Computed values

When WMo3N4 (P63mc) is calculated with PBEsol, the ΔHf is -0.56 eV per atom. We ran r2SCAN on Mg10AlSi8AsP20 (I-4) and found that its ΔHf is -0.50 eV per atom. We ran r2SCAN on Bi31RuO48 (R3) and found that its ΔHf is -1.22 eV per atom. We ran r2SCAN on MnTiN2 (Pna21) and found that its ΔHf is -1.23 eV per atom. We ran PBEsol on 9R-BaRuO3 and found that its ΔHf is -1.91 eV per atom. When AgZnBeAlTe4 (I-4) is calculated with r2SCAN+rVV10, the ΔHf is -0.43 eV per atom. We ran PBEsol on NaTi2Ta2N5 (C2/m) and found that its ΔHf is -1.37 eV per atom. We ran r2SCAN on Ba7ZnIr8F48 (P1) and found that its ΔHf is -2.62 eV per atom. When Ti2RuPd2 (I4/mmm) is calculated with r2SCAN, the ΔHf is -0.69 eV per atom. We ran r2SCAN on Ti7V2TlSnC8 (P3m1) and found that its ΔHf is -0.77 eV per atom. We ran r2SCAN+rVV10 on Cs2MgSiTe4 (P2/c) and found that its ΔHf is -0.91 eV per atom. We ran r2SCAN+U on Ni3Rh2O6 (C2/m) and found that its ΔHf is -1.03 eV per atom.